Computed values

| crystal | space group | system | functional | ground-state direct-exciton binding energy [eV] | lowest bright exciton energy [eV] | refractive index at 589 nm including excitonic effects |
|---|---|---|---|---|---|---|
| O9Sr3Ti2Zr | P-3m1 | +2.4% (0001) biaxial strain, out-of-plane dimension fixed | G0W0+BSE | 0.580 | 3.714 | 2.255 |